Within r2SCAN+U, quasi-harmonic to first order, galaxite (MnAl2O4) is found to have an average linear thermal expansion coefficient at 300 K (r2SCAN+U) of 5.7 ppm/K, an average linear CTE (300–1000 K, r2SCAN+U) of 7.6 ppm/K, a thermodynamic Grüneisen parameter at 300 K from r2SCAN with a Hubbard U correction of 1.16 and an αK_T at 300 K from r²SCAN+U of 3.35 MPa/K. In experiments on MnAl2O4 (Fd-3m), the linear thermal expansion coefficient is 8 10⁻⁶/K (273 to 973 K).
TiTaO4 in I41md was studied in r2SCAN+U, quasi-harmonic to first order, where its average linear thermal expansion coefficient at 300 K (r2SCAN+U) equals 3.3 ppm/K, its average linear CTE (300–1000 K, r2SCAN+U) equals 4.4 ppm/K, its thermodynamic Grüneisen parameter at 300 K from r2SCAN with a Hubbard U correction equals 0.80 and its αK_T at 300 K from r²SCAN+U equals 2.19 MPa/K.
Within r2SCAN+U, quasi-harmonic to first order, BeFeSiO4 in R3 is found to have an average linear thermal expansion coefficient at 300 K (r2SCAN+U) of 2.3 ppm/K, an average linear CTE (300–1000 K, r2SCAN+U) of 4.2 ppm/K, a thermodynamic Grüneisen parameter at 300 K from r2SCAN with a Hubbard U correction of 0.42 and an αK_T at 300 K from r²SCAN+U of 1.03 MPa/K.
Within r2SCAN+U, quasi-harmonic to first order, La2MnTiO6 in P21/c is found to have an average linear thermal expansion coefficient at 300 K (r2SCAN+U) of 8.5 ppm/K, an average linear CTE (300–1000 K, r2SCAN+U) of 9.6 ppm/K, a thermodynamic Grüneisen parameter at 300 K from r2SCAN with a Hubbard U correction of 1.49 and an αK_T at 300 K from r²SCAN+U of 3.94 MPa/K.
thulium molybdenum oxide (Tm2Mo2O7) in I4_1/a was studied in r2SCAN+U, quasi-harmonic to first order, where its average linear thermal expansion coefficient at 300 K (r2SCAN+U) equals 11.9 ppm/K, its average linear CTE (300–1000 K, r2SCAN+U) equals 13.0 ppm/K, its thermodynamic Grüneisen parameter at 300 K from r2SCAN with a Hubbard U correction equals 2.64 and its αK_T at 300 K from r²SCAN+U equals 7.06 MPa/K.